Calculated properties

PBEsol run on AgRbCl2 [P4/mmm] (remark: doubtful) finished: hole effective mass mh* harmonically averaged over directions = 0.893 m0
PBEsol+D3(BJ) run on LiNaS2 [P6_3/mmc] (remark: doubtful) finished: hole effective mass mh* harmonically averaged over directions = 0.840 m0
PBE+D3(BJ) run on demicheleite-(Cl) (BiSCl) [Pnma], -3% uniaxial strain along [010] finished: hole effective mass mh* harmonically averaged over directions = 0.699 m0, ΔE vs. the undeformed cell = 4.196 meV atom⁻¹, uniaxial stress σ (positive in tension) = -1.721 GPa
GLLB-SC run on Cd2ZnMg3S3Se3 [Cm], under uniaxial strain of -3% in the [010] direction finished: hole effective mass mh* harmonically averaged over directions = 0.512 m0
PBE run on Sn2GeSiO8 [Pmmm], +1% biaxial strain in the (100) plane finished: hole effective mass mh* harmonically averaged over directions = 1.673 m0, ΔE vs. the undeformed cell = 1.654 meV atom⁻¹, average of the two in-plane principal stresses (tension taken as positive) = 2.740 GPa
mBJ run on In3ScO6 [R3] (remark: doubtful) finished: hole effective mass mh* harmonically averaged over directions = 2.453 m0
PBEsol run on HfSnSiO6 [P2], under uniaxial strain of +3% in the [010] direction (remark: doubtful) finished: hole effective mass mh* harmonically averaged over directions = 3.040 m0
PBEsol run on Hg2Li4SiGeO8 [Pm] (remark: doubtful) finished: hole effective mass mh* harmonically averaged over directions = 1.410 m0
r²SCAN run on InSc5N6 [Cmmm], under biaxial strain of +2% in the (100) plane (remark: doubtful) finished: hole effective mass mh* harmonically averaged over directions = 0.370 m0, ΔE vs. the undeformed cell = 11.06 meV atom⁻¹
PBE run on Li4TeO5 [P-1], under biaxial strain of -3% in the (010) plane finished: hole effective mass mh* harmonically averaged over directions = 2.042 m0
PBE run on ZrGeO4 [Cmmm] finished: hole effective mass mh* harmonically averaged over directions = 1.759 m0, polycrystalline shear modulus in the Voigt-Reuss-Hill approximation = 102.3 GPa, Hill-averaged Young's modulus = 261.7 GPa, νH = 0.280, polycrystalline P-wave velocity = 7.800 km s⁻¹
revPBE+D3(BJ) run on Mg2SrF6 [P-3m1] finished: hole effective mass mh* harmonically averaged over directions = 3.211 m0
LDA run on SnSi5Ge6 [Pm] finished: hole effective mass mh* harmonically averaged over directions = 0.126 m0
PW91 run on Al2Ga4P3Sb3 [P-4m2] (remark: doubtful: the gap is so narrow that the bands may be inverted) finished: hole effective mass mh* harmonically averaged over directions = 0.096 m0
PBEsol run on In3AlP3As [P3m1], +1.5% uniaxial strain along [0001] finished: hole effective mass mh* harmonically averaged over directions = 0.135 m0, ΔE vs. the undeformed cell = 2.027 meV atom⁻¹, uniaxial stress σ (positive in tension) = 1.772 GPa
PBE run on KNaH2S2 [Pccm] (remark: doubtful) finished: hole effective mass mh* harmonically averaged over directions = 1.625 m0
r²SCAN run on VTa3O10 [Amm2] (remark: doubtful) finished: hole effective mass mh* harmonically averaged over directions = 4.828 m0
PBE run on InSc7N8 [C2/m], [010] axis strained by +2.25%, remaining dimensions unchanged finished: hole effective mass mh* harmonically averaged over directions = 0.388 m0, ΔE vs. the undeformed cell = 5.799 meV atom⁻¹, uniaxial stress σ (positive in tension) = 7.005 GPa
WC run on rhombohedral Al4C3 [R-3m], +3.6% (11-20) biaxial strain, out-of-plane dimension fixed finished: hole effective mass mh* harmonically averaged over directions = 0.614 m0
SCAN run on Sc3In2Al3N8 [Cm] finished: hole effective mass mh* harmonically averaged over directions = 0.514 m0
vdW-DF-cx run on BaO [P4/nmm] finished: hole effective mass mh* harmonically averaged over directions = 1.596 m0
LDA run on Sc3In2N5 [I4/mmm] finished: hole effective mass mh* harmonically averaged over directions = 0.527 m0
PW91 run on TiSiO4 [Cmmm] finished: hole effective mass mh* harmonically averaged over directions = 1.907 m0
GLLB-SC run on cubic NaAsF6 [Fm-3m], on the lattice of NaPF6 (remark: doubtful) finished: hole effective mass mh* harmonically averaged over directions = 5.660 m0
PBEsol run on NaIO2H2 [Cmcm], in the unit cell of NaIO2F2 (remark: doubtful) finished: hole effective mass mh* harmonically averaged over directions = 1.288 m0
PBE run on ZnCa4O5 [I4/mmm], under uniaxial strain of +0.8% in the [001] direction (remark: doubtful) finished: hole effective mass mh* harmonically averaged over directions = 1.102 m0
PBE run on FeAsS [P21/c], -4.5% biaxial strain in the (100) plane, other dimensions held (remark: doubtful) finished: hole effective mass mh* harmonically averaged over directions = 1.171 m0, ΔE vs. the undeformed cell = 85.35 meV atom⁻¹, average of the two in-plane principal stresses (tension taken as positive) = -23.34 GPa
PBEsol run on CrAuS2 [R-3m] finished: hole effective mass mh* harmonically averaged over directions = 0.403 m0, largest atomic spin magnetic moment = 2.766 μ_B
PBE run on GaInO3 [R32], under biaxial strain of -0.75% in the (0001) plane (remark: doubtful) finished: hole effective mass mh* harmonically averaged over directions = 2.268 m0
PBE+D4 run on CaSr2F6 [Immm] (remark: doubtful) finished: hole effective mass mh* harmonically averaged over directions = 2.381 m0
GFN1-xTB (tight binding) run on CuAgBr2 [R3m], under uniaxial strain of +0.75% in the [0001] direction (remark: doubtful) finished: hole effective mass mh* harmonically averaged over directions = 2.587 m0
r²SCAN run on SnMg2SiO6 [R3] (remark: doubtful) finished: hole effective mass mh* harmonically averaged over directions = 2.042 m0